First-principles data

Formula; Case; Theory; Remark; Result
Mo(CH₂CHCH₂)₄* dissociation into Mo(CH₂CHCH₂)₃* and CH₂CHCH₂* on O-precovered Mo(110) (11.4 O/nm²); in-plane cell area 1.75 nm²; rev-vdW-DF2; "this method missed its lab check on clean surfaces' barriers; the layer has a lower arrangement that the search missed; it binds differently on the clean surface"; ETS(covered) − ETS(clean), both relative to the gas phase 2.37 eV
bare amorphous HfO2; ligand transfer O* + BF3 → O-BF2* + F*, which hands F to a top Hf atom (originally bonded to 5 O), 1.19 nm² cell; HSE06-D3(BJ)//r2SCAN+rVV10; "not checked against measurements; one patch of a glass that a learned potential made"; "ΔE_rxn (separated reactants → product) -2.70 eV; product energy relative to the isolated reactants, at the most favourable site found -3.45 eV"
m-O₂Zr; Te on the O site (Te_O), charge +2, on the O site with 3 Zr at 2.05 to 2.16 Å, atom: O with 3 Zr at 2.14 to 2.30 Å and 1 Te at 2.20 Å, 2.2 Å from the defect; r2SCAN ΔSCF; such values missed their lab check; "O 1s binding energy shift with respect to the corresponding site in the pristine bulk 0.72 eV; O 1s core-level binding energy shift relative to the average over O sites in the perfect crystal 0.49 eV; initial-state contribution to the O 1s core-level shift relative to the same site in the perfect crystal 1.16 eV; final-state term of the O 1s CLS (referenced to the equivalent site in the defect-free bulk) -0.44 eV"
amorphous mixed oxide of indium, gallium and zinc in the atomic proportions 2:1:3; O atom (bonded to 4 Zn at 1.99 to 2.03 Å), non-defective cell, melt-quench realization 6; r2SCAN; "such values missed their lab check; a learned potential made the glass"; "¹⁷O quadrupole coupling constant (C_Q) -2.91 MHz; electric-field-gradient (EFG) asymmetry η 0.72"
NbBr5 adsorbed on Si-terminated NbSi2(10-12) precovered with 16.9 Nb per nm²; 1.53 nm² cell; RPBE//rev-vdW-DF2; "the same calculation in rev-vdW-DF2 missed its lab check on clean surfaces; the surface itself rearranges; a bond is so stretched that an adsorbate may be little more than its pieces; the layer rearranges into a lower form than its reference; an adsorbed state may be short-lived; it may split as it lands; the layer is metastable"; binding energy to the surface (negative if bound) -5.12 eV
non-crystalline Ga₂O₃; O atom (neighbours Ga at 1.82 Å (which has 4 O), Ga at 1.97 Å (6 O), Ga at 1.98 Å (5 O)), quenched structure 5, no defects, broadening of 1 eV, energy axis shifted so the ZnO peak matches experiment; LAK with a full core hole on r2SCAN geometries; "not checked against measurements; a learned potential made the glass"; "O K-edge XANES peak height (absolute cross section, peak 1 of 4) 1.08 Mb; σ_peak (O K-edge, 2nd of 4 peaks) 0.72 Mb; O K-edge absorption cross section at the 3rd of 4 peaks 0.68 Mb; peak absorption cross section σ_peak at the oxygen K edge (4th peak out of 4) 0.35 Mb"
hydroxylated MgO(111) with 13.1 bridging OH per nm²; etch step *Mg + *OH + HF(g) → *Mg-F + H2O(g) (HF turning OH into H2O), simulation cell of 0.91 nm²; transition-state theory on r2SCAN+rVV10; "not checked against measurements; the saddle may be that of another motion"; "log10 reaction rate (s⁻¹ per free site, from gas, 1 Torr, 250 °C) -0.7; log10 reaction rate (s⁻¹ per free site, from gas, 1 Torr, 600 °C) 1.0; log base 10 of the per-second reaction rate constant of the adsorbed species at 25 °C -8.7; log base 10 of the per-second reaction rate constant of the adsorbed species at 250 °C 0.8; log base 10 of the per-second reaction rate constant of the adsorbed species at 600 °C 5.8"
Cu diffusion along the coincidence interface of Ru(0001) with two sheets of graphene; 13:16 interface supercell, layers twisted by 13.9°, graphene lattice strained -1% and -1%; rev-vdW-DF2; "the same calculation in r2SCAN missed its lab check; an idealized interface"; ΔE_seg (reference: most stable solute site in bulk Ru, negative = segregation favored) -1.00 eV